Simulation summary

According to HSE06, VCo3Al2 (space group P4/mmm) has a net moment of 0.45 μB/atom. According to AM05+U, the ytterbium manganese antimonide YbMn2Sb2 (space group P-3m1) (remark: 4f moments left out) has a net moment of 0.00 μB/atom. At the HSE06 level, Sr2Fe2OS2H2 (space group I4/mmm) (on the lattice of Sr2Fe2OS2F2) shows a net moment of 0.89 μB/atom. According to r²SCAN, the strontium rhodium chloride SrRhCl6 (space group R-3m) (remark: doubtful: it relaxed to a cell whose proportions differ from the given one's by over 8%) has a net moment of 0.12 μB/atom.